[r²SCAN+rVV10] tetragonal Nb4N5 (001) with a cubic LaPb3 (100) overlayer: work of separation W_sep = 1.97 J/m2, shortest interatomic distance across the interface = 2.53 angstrom, contact potential difference Φ(LaPb3) − Φ(Nb4N5) = 0.21 eV
[r²SCAN+rVV10] orthorhombic PdSe2 (001) with a cubic GaSb (110) overlayer: work of separation W_sep = 0.26 J/m2, shortest interatomic distance across the interface = 2.93 angstrom, interface dipole = -0.32 eV
[r²SCAN+rVV10] rhombohedral CuCrO2 (11-20) with a hexagonal Zn (0001) overlayer (remark: this method failed a lab check: work of separation): work of separation W_sep = 1.17 J/m2
[r²SCAN+rVV10] tetragonal CsAuCl3 (112) with an orthorhombic Ba2ZnSb2 (010) overlayer: work of separation W_sep = 0.81 J/m2, shortest interatomic distance across the interface = 2.99 angstrom, interface dipole = -2.88 eV
[r²SCAN+rVV10] rhombohedral perovskite-structured LaAlO3 (10−14) with a Ta (110) overlayer (remark: this method failed a lab check: a work of adhesion's change between two substrates): work of separation W_sep = 2.05 J/m2, metal–substrate work of adhesion Wa (not exceeding 2σ_metal) = 2.05 J/m2, wetting angle θ = 106 degrees
[r²SCAN+rVV10] hexagonal Si3N4 (10-10) with a tetragonal Ta2B (101) overlayer (remark: this method failed a lab check: work of separation): work of separation W_sep = 3.47 J/m2
[r²SCAN+rVV10] tetragonal ZnGa2Se4 (100) with a cubic NbRh3 (100) overlayer (remark: this method failed a lab check: work of separation): work of separation W_sep = 2.34 J/m2
[r²SCAN+rVV10] Pm-3m TbMg(100) on R32 Ni3S2(10-11): work of separation W_sep = 3.34 J/m2, shortest interatomic distance across the interface = 2.51 angstrom, contact potential difference Φ(TbMg) − Φ(Ni3S2) = -1.78 eV